Calculated properties

With PBEsol on r2SCAN+rVV10 geometries, we obtain for perovskite BaZrO3 with 1 Zn for Zr and 2 Ta for Zr in 8 formula units (lowest arrangement found, stress-free, space group P4/mmm, pseudocubic axes a ≤ b ≤ c) (remark: not checked against measurements; its symmetry isn't settled) a mean Born effective charge of Ta along a of 7.18 e, a mean Born effective charge of Ta along b of 6.76 e, a mean Born effective charge of Ta along c of 6.76 e, a mean Born effective charge of Zr along a of 6.14 e, a mean Born effective charge of Zr along b of 6.20 e and a mean Born effective charge of Zr along c of 6.20 e.
With PBEsol on HSE06 geometries, we obtain for Sc on the Zr site paired with Ta on the Zr site in baddeleyite (O2Zr) (charge +1, spin 1/2, about C1 symmetry, nucleus: Ta with 7 O at 1.94 to 2.22 Å, part of the defect, 4.83 Å from the atom with the most spin) (remark: transition-metal guests' couplings missed their lab check; the PAW potential made test molecules' isotropic parts too large; the isotropic part lacks core polarization) an isotropic ¹⁸¹Ta hyperfine coupling a of -1.41 MHz.
Calculations on Al on Zr's site next to Y on Zr's site in HfZrO4 (Pc) (polar orthorhombic phase, Hf and Zr in alternate (001) planes, charge -1, spin 1/2, about C1 symmetry, nucleus: Hf with 7 O at 2.06 to 2.32 Å, 3.58 Å from the atom with the most spin) with PBEsol on HSE06 geometries (remark: this charge is never the stable one; the isotropic part lacks core polarization) yield an isotropic ¹⁷⁷Hf hyperfine coupling a of -5.60 MHz and an axial ¹⁷⁷Hf hyperfine coupling b (A∥ = a + 2b) of 0.36 MHz.
With LAK on r2SCAN geometries, we obtain for an O atom (bonded to 1 In and 3 Ga at 1.90 to 2.19 Å) in In-Ga-O in the amorphous phase (In:Ga at. ratio 2:1) (quenched structure 7, no defects) (remark: such values missed their lab check; a learned potential made the glass) a quadrupole coupling C_Q of ¹⁷O of 1.90 MHz.
Calculations on orthorhombic antipolar ZrO2 (space group No. 61, Pbca) containing terbium on 12.5% of its cation sites and charge-balancing oxygen vacancies on 3.12% of its O sites (unstressed, disorder represented by a single Zr28Tb4O62 quasirandom cell) with LDA (remark: not checked against measurements) yield a shortest edge of the pseudocubic cell of 5.056 Å, a middle edge of the pseudocubic cell of 5.098 Å and a longest edge of the pseudocubic cell of 5.192 Å.
Calculations on one Sc atom on free-standing monolayer 1H-WS2 with O in place of one S of the upper face (where it lands from above, in a periodic sheet of 81 atoms) with HSE06+rVV10 on r2SCAN+rVV10 geometries yield a highest filled level relative to the vacuum (on the atom's side) of -4.08 eV and a lowest empty level relative to the vacuum (on the atom's side) of -3.40 eV.
With detailed balance with unit sticking on rev-vdW-DF2, we obtain for Al(CH3)ClI on the (101) face of Al/Cu-terminated θ-CuAl2 (remark: this method missed its lab check on binding energies) a log10 of the desorption rate constant in s⁻¹ (200 °C) of 1.3, a log10 of the desorption rate constant in s⁻¹ (300 °C) of 4.0 and a log10 of the desorption rate constant in s⁻¹ (400 °C) of 5.9.
Calculations on Pd on the Ga site in cubic AsGa (charge -1, spin 1, about C3v symmetry, nucleus: Ga with 4 As at 2.42 to 2.46 Å, 4.09 Å from the atom with the most spin, mean of 3 alike) with r2SCAN on HSE06 geometries (remark: the ground state is unsure; sensitive to the k-mesh; rough, as it's sensitive to the k-mesh; the isotropic part lacks core polarization; in a test radical the isotropic part was over 25% off the all-electron value) yield an isotropic ⁶⁹Ga hyperfine coupling a of -12.6 MHz and an axial ⁶⁹Ga hyperfine coupling b (A∥ = a + 2b) of -0.19 MHz.
Calculations on Fe on Ga's site next to interstitial H in wurtzite GaN (P63mc) (net spin 5 μB at charge +1 and 4 μB at charge 0, in a metastable form at charge +1) with DD-r2SCAN (remark: such values missed their lab check) yield a vertical emission energy if radiative (electron capture at charge +1) of 1.00 eV, a vertical photoionization energy (electron release from charge 0) of 3.03 eV, a vertical emission energy if radiative (hole capture at charge 0) of 0.66 eV and a vertical photoionization energy (hole release from charge +1) of 2.70 eV.
Calculations on a single Zn adatom on clean Ge(100)-p(2×2) with buckled dimers with transition-state theory on r2SCAN+rVV10 (remark: this method missed its lab check on barriers; a lower route may have been missed) yield a rate per path of hopping in the easiest direction (25 °C) of 15000 s⁻¹, a rate per path of hopping in the easiest direction (100 °C) of 720000 s⁻¹, a rate per path of hopping in the easiest direction (250 °C) of 6e+07 s⁻¹ and a rate per path of hopping in the easiest direction (400 °C) of 7e+08 s⁻¹.
With PBEsol, we obtain for the band of the rock of NH2 bonded to Si (the lower in wavenumber of 2 such; 2 modes per cell) at the reacting site after the step N-H* + HfCl4 → N-HfCl3* + HCl on β-phase Si3N4 (10-10) surface with areal densities of 4.5 NH2/nm² and 4.5 NH/nm² (1.3 nm² surface cell) (remark: not checked against measurements; the product may have lower forms; less sure, as it couples to atoms that were held) an infrared intensity (per cell, field normal to the surface) of 0.0 km/mol.
With optB88-vdW on rev-vdW-DF2 geometries, we obtain for an ordered monolayer of the thiol C12H10S (R-SH → RS* + ½ H2, R = biphenyl-4-yl) on Co(0001) (clean surface) (3.17 molecules per square nanometre, with 1 in the computational cell) (remark: not checked against measurements) a reaction energy per molecule (from the uncoated surface and the gas, negative if favourable) of -2.59 eV.
With r2SCAN on r2SCAN+rVV10 geometries, we obtain for a C atom (in C2H5Zn; bonded to 2 H, C and Zn) of the adsorbed product of the step C-H* + ZnEt2 → C-ZnEt* + C2H6 on diamond(111), with one H on each top C atom (coverage 1.14 per nm²) (remark: the product may have lower forms) a Bader charge of C (ground state) of -0.32 e, a Bader charge of C (with the core hole, counting its charge) of -1.13 e and an adsorbate's gain of Bader electrons with the core hole (which overstates the charge transfer) of 0.30.
With r²SCAN, we obtain for an O atom (bonded to 2 Ga and 1 Zn; 3.54 Å from the defect) at interstitial H (charge -1; as a hydroxyl; nearest metals Zn at 2.4 Å, Zn at 2.4 Å, Zn at 2.7 Å, Zn at 2.9 Å and Ga at 3.3 Å) in amorphous Ga-Zn oxide (Ga:Zn = 1:2) (remark: such values missed their lab check; a learned potential made the glass; metals trap two of the electrons, and in HSE06 such forms are almost never as stable as charge +1; includes a lasting rearrangement of the glass) a quadrupole coupling C_Q of ¹⁷O of 5.52 MHz and a field-gradient asymmetry η of 0.49.
With ωB97M-V/SMD//B3LYP-D4 with 12 explicit outer waters plus a DLPNO-CCSD(T) correction found without them, we obtain for the aqueous-phase deprotonation step [Sn(SO4)(H2O)3] → [Sn(SO4)(OH)(H2O)2]⁻ + H⁺ (ligand, in any protonation state: sulfate) (remark: the same calculation in ωB97M-V/SMD missed its lab check; the method's mean absolute error on like measurements is 1.9 log units) a pKa at 25 °C of 3.4.
Calculations on a Ga atom (with a share of the trapped electrons; neighbours O at 1.92, 2.03, 2.10 and 2.14 Å; nearest metal Ga at 2.52 Å; 2.58 Å from the defect) at an O vacancy holding one H (charge -1; as H on metal; the missing O was bonded to 3 Ga; nearest metals Ga at 2.0 Å, Ga at 2.0 Å, Ga at 2.6 Å, Ga at 2.7 Å and Ga at 3.0 Å) in amorphous Ga2O3 with r²SCAN (remark: not checked against measurements; a learned potential made the glass; metals trap two of the electrons; without the cell's charged background, about 0.2 eV higher per unit of positive charge; with the core hole its sign may differ) yield an initial-state Ga 1s binding-energy shift (relative to its element's mean in the defect-free film) of 0.17 eV and an initial-state Ga 1s binding-energy shift (relative to the same atom without the defect) of -0.03 eV.
Calculations on Hf on the Al site paired with N on the O site in α-Al2O3 (#167) (charge +1, spin 1/2, about C1 symmetry, nucleus: Al with 5 O at 1.81 to 2.04 Å and 1 N at 1.93 Å, 1.93 Å from the atom with the most spin) with PBEsol on HSE06 geometries yield a net spin on the atom (in its Voronoi cell) of 0.000 electrons.
Calculations on an H atom (neighbours Zn at 1.58 Å (which has 3 O), Ga at 1.79 Å (4 O); nearest O at 2.34 and 2.59 Å) at an O vacancy holding one H (charge 0; as H on metal; the missing O was bonded to 1 Ga and 3 Zn; nearest metals Zn at 1.8 Å, Ga at 1.9 Å, Zn at 1.9 Å, Zn at 2.0 Å and Zn at 3.7 Å) in Ga-Zn-O in the amorphous phase (Ga:Zn at. ratio 1:1) with HSE06 on r2SCAN geometries (remark: not checked against measurements; a learned potential made the glass; it may ionize in a larger cell; this form is never the stable one in HSE06) yield an isotropic ¹H hyperfine coupling of 87 MHz, a principal ¹H hyperfine value (smallest in size) of 81.0 MHz, a principal ¹H hyperfine value (middle in size) of 82.0 MHz and a principal ¹H hyperfine value (largest in size) of 97.0 MHz.
With r2SCAN+rVV10, we obtain for initially bare bixbyite Y2O3(111), after replacing 6.2 O per nm² by 2 Br each (1.94 nm² cell) (remark: a rebuilt layer, which a real surface needn't reach) a mean Bader charge before the modification (lifted surface Y bonded to 6 Br of the added atoms) of 2.19 e and a mean Bader charge after the modification (lifted surface Y bonded to 6 Br of the added atoms) of 2.07 e.
With r2SCAN+rVV10, we obtain for zinc blende AlN with Be on 25% of the cation sites and Zr on 25% of the cation sites (stress-free, one quasi-random Al24Be12Zr12N48 cell) (remark: not checked against measurements) a lattice constant a of 4.440 Å.
Calculations on the Pt(111)/Pca2_1-Hf0.5Zr0.5O2(111)/Pt(111) junction in short circuit (6 cation planes thick, ordered alloy, fcc Pt strained to fit the film, abrupt single-domain model, polarization counted from cubic fluorite, with Nb in place of all the outermost cations and 1/2 O added for each outermost cation at its top interface, polarized toward the top interface) with LDA on r2SCAN+rVV10 geometries (remark: not checked against measurements; an electrode reconstructed; rough, as the potential in the film isn't linear; the film became distorted at an interface; an electrode reconstructed in the reference capacitor) yield a shift of the top interface's electron barrier from the stoichiometric interface's of -0.40 eV.
With harmonic transition-state theory on r2SCAN+rVV10//rev-vdW-DF2, we obtain for the reaction TiCpCl3* → TiCpCl2* + Cl* on Al-terminated Al3Ti(110) precovered with 2.9 CH3CH(CH2)CH3 per nm² (supercell area of 1.4 nm²) (remark: the same calculation in rev-vdW-DF2 missed its lab check on clean surfaces' barriers; the layer rearranges into a higher form than its reference, and a lower one may exist; the search may have missed a lower arrangement of the layer; any barrier to entering the layer is left out; may be too fast, as any rise to the separated fragments isn't counted) a log10 of the reaction probability per collision from the gas (300 °C, if the layer doesn't block it) of -0.2.
With rev-vdW-DF2//r2SCAN+rVV10, we obtain for initially bare α-MoO3(010), after adsorbing 10.8 HBr per nm² (1.29 nm² cell) (remark: a rebuilt layer, which a real surface needn't reach; the slab may be too thin) a shift of the vacuum level from the unmodified surface (against the potential deep in the slab) of -1.11 eV.
Calculations on WCl5 on the α-cristobalite SiO2(101) facet with 4.9 F atoms per nm² (non-dissociative adsorption, θ = 0.61 nm⁻²) with r2SCAN+rVV10 yield a net Bader charge on the adsorbate of 0.02 e, a vacuum level shift on adsorption of 0.10 eV and a magnitude of the adsorbate's Hirshfeld spin moment of 0.99 μB.
With LC-ωPBE-D3(BJ)/SMD//B3LYP-D4, we obtain for the oxidation of the Si-Si bond in the silicon cluster model SiH(SiH3)2-SiH3 by H2O2 in aqueous solution (1 further explicit water, etchant at 1 mol/L, an alternative to the lowest path found, one-step oxidation) (remark: this method missed its lab check) a Gibbs energy barrier at 25 °C (largest rise from the reactants or any minimum reached first) of 164.4 kJ/mol.
With B3LYP-D4/C-PCM with no outer waters, we obtain for the aqueous species Ge(C2O4)2(OH)(H2O)⁻ (octahedral, singlet, ligand bound by 4 carboxyl O; ligand, in any protonation state: oxalate) a highest harmonic wavenumber of 3789 cm-1.
Calculations on the recoil ejection of ZnF from the surface of fluorinated wurtzite ZnO(0001), with 5.6 bridging F per nm² (kick along the outward normal to the group ZnF as a whole with ligands that it shared with its neighbours, which has 3 Zn-O, 1 Zn-F and 2 F-Zn bonds to the surface and whose Zn lies 1.10 Å below the highest atom, 1.08 nm² cell at 0 K) with r2SCAN molecular dynamics (remark: not checked against measurements; may be off, as the trajectory didn't conserve energy well; it passes close to another atom; the threshold for a recoil of one of its atoms alone could be quite different) yield a threshold recoil energy (at which the Zn leaves as ZnF2) of 6.11 eV.
Calculations on a Ga atom (bonded to 4 O at 1.82 to 1.89 Å) in amorphous Ga-Zn oxide (Ga:Zn = 1:5) (defect-free, quenched sample 4) with r2SCAN with semicore states (remark: such values missed their lab check; a learned potential made the glass) yield a quadrupole coupling C_Q of ⁷¹Ga of 19.9 MHz.
Calculations on Re on Al's site in zinc-blende AlP (F-43m) (with the pure elements as reservoirs) with rev-vdW-DF2 with HSE06 band edges (remark: not checked against measurements) yield a formation energy with Fermi level in mid gap of 3.52 eV and a most stable charge with Fermi level in mid gap of 0.00 e.
Calculations on Fd-3m Ge_(1−x)Cd_x with x = 1.56% (6.8×10²⁰ substitutional Cd atoms per cm³) (neutral dopants in a periodic supercell, undoped r2SCAN lattice parameters) with r²SCAN yield a mean linear lattice strain if the cell were freed of 0.225 % and a linear lattice strain per dopant density of 3.29 Å³.
With r2SCAN with semicore states, we obtain for an In atom (bonded to 5 O at 2.09 to 2.22 Å) in amorphous In2O3 (quenched structure 6, no defects) (remark: such values missed their lab check, which had only other elements; a learned potential made the glass) a quadrupole coupling C_Q of ¹¹⁵In of -135 MHz.
With r2SCAN+rVV10, we obtain for an MFM capacitor at V = 0 (film: Pca21 Hf0.5Zr0.5O2 (001), both electrodes: W (110)) (8 cation planes thick, ordered alloy, bcc W strained to fit the film, abrupt single-domain model, polarization counted from cubic fluorite, with Al in place of all the outermost cations and 1/2 O removed for each outermost cation at its top interface) (remark: not checked against measurements; such voltages were far off in lab checks, mostly with the wrong sign) a built-in voltage (top electron barrier minus bottom, at zero displacement field) of 0.26 V.